DFT results

At the r2SCAN on HSE06 geometries level, the F-Cl pair (F_i–Cl_O) in monoclinic ZrO2 [P21/c] (charge -1, spin 1/2, on the O site with 3 Zr at a mean 2.09 Å, about C1 symmetry, nucleus: O with 4 Zr at 2.12 to 2.27 Å, 2.12 Å from the atom with the most spin) shows a quadrupolar coupling constant χ of oxygen-17 of -0.42 MHz and a site spin magnetisation (Voronoi-cell integration) of 0.061 electrons.

According to r2SCAN on HSE06 geometries, the Si-N pair (Si_Al–N_O) in theta-Al2O3 [C2/m] (charge +1, spin 1/2, on the Al site with 4 O at a mean 1.77 Å and the O site with 3 Al at a mean 1.79 Å, about C1 symmetry, nucleus: O with 3 Al at 1.76 to 1.88 Å, 2.73 Å from the atom with the most spin) has a quadrupolar coupling constant χ of oxygen-17 of 2.74 MHz and a site spin magnetisation (Voronoi-cell integration) of 0.017 electrons.

At the PBEsol on HSE06 geometries level, the N-Ti pair (N_i–Ti_Hf) in baddeleyite-type HfO2 (charge 0, spin 1/2, about C1 symmetry, nucleus: O with 1 Ti at 2.04 Å and 2 Hf at 2.04 Å, 2.61 Å from the atom with the most spin) (remark: this charge is never the stable one; the sign means little, as η is near 1) shows a quadrupolar coupling constant χ of oxygen-17 of -1.15 MHz.